DFT results

With rev-vdW-DF2, we obtain for the band of the symmetric N-H stretch of NH2 bonded to Si (the higher in wavenumber of 2 such; one mode per cell) at the reacting site after the step N-H* + MoO2Cl2 → N-MoO2Cl* + HCl on Si(100)-(2×1) with 0.5 ML NH2 and 0.5 ML H (one of each on every dimer, NH2 all on one side of the row) (1.2 nm² cell) (remark: not checked against measurements; the product may have lower forms) an I_IR per cell (E ⊥ surface) of 1.6 km/mol.